Computed values

r2SCAN + Landauer transport predicts that solute Ni at the Σ11 (113) [1$\bar{1}$0] symmetric tilt boundary of a bcc Mo bicrystal (solute in place of Mo, solute density per area 3.04 nm⁻²) (remark: this method missed its lab check on pure metals' clean boundaries; may not be converged) has a solute contribution to the specific grain boundary resistance of 0.194 fΩ m², a specific resistance of 1.05 fΩ m², an average electron reflection coefficient of 56.2 % and a Landauer conductance per unit area of 0.5345 ×10¹⁵ S/m². r2SCAN + Landauer transport gives Ru substituting for Co at the Σ9 (221)[1$\bar{1}$0] symmetric tilt grain boundary of fluorite CoSi$_2$ (segregant areal density 0.79 nm^-2) (remark: this method missed its lab check on pure metals' clean boundaries; may not be converged) a solute contribution to the specific grain boundary resistance of -0.1 fΩ m², a specific resistance of 1.88 fΩ m², an average electron reflection coefficient of 60.4 % and a Landauer conductance per unit area of 0.3218 ×10¹⁵ S/m².